With DFT-r2SCAN, we obtain for neutral P(Ga) (site 3 of 8) in ordered GaP0.625As0.375 (P3m1) (48-atom supercell, elemental reference states) a defect formation enthalpy ΔH_f of 2.9 eV. With DFT-r2SCAN, we obtain for F(O) in haydeeite (MgH6Cu3O6Cl2) (on 1 of 18 sublattice sites) a net spin magnetisation per cell of 8 μB and a maximum spin magnetic moment on a single atom of 0.701 μB. With MS-B86bl, we obtain for neutral Pd(Mg) in Mg2ScPd3 (P4/mmm) (24-atom supercell, elemental reference states) (remark: doubtful: it includes the strain energy of another functional's geometry) a defect formation enthalpy ΔH_f of 0.7 eV. Calculations on the (1 0 0) surface plane of TiTaW4 (Cmmm) (film 6.7 angstroms in thickness) with DFT-HSE06 yield a workfunction of 4.9 eV. With MACE-MPA-0 (machine-learned potential), we obtain for RuRh3Co2 (P3m1) a stiffness matrix element C44 of 93.67 GPa, a Poisson's ratio ν_H in the Hill approximation of 0.293, a speed of sound (longitudinal, polycrystalline) of 6.123 km/s, a v_t (polycrystal) of 3.316 km/s and a Debye temperature from elastic constants of 466.0 K. Calculations on the (1 0 0) surface plane of ScZrTaO6 (P42nm) (film 9.6 angstroms in thickness) with r2SCAN+D3(BJ) yield a surface formation energy of 1.5 J/m^2. With r2SCAN+SOC, we obtain for Hf4TaNb3N4 (I4mm) an enthalpy of formation of -1.2 eV atom⁻¹. With DFT-r2SCAN, we obtain for YRh3P (I4mm) (remark: doubtful: the average over energy may be far from the value at the Fermi level itself, and can even change the other way) an electronic density of states near the Fermi level (within about 0.4 eV) of 0.573 states/eV per atom.